Calculated properties

Cs2CdBr4 (space group Pnma) by r2SCAN+rVV10 → E_hull 23 meV per atom, E_coh 2.89 eV atom⁻¹, mass density 4.21 g cm⁻³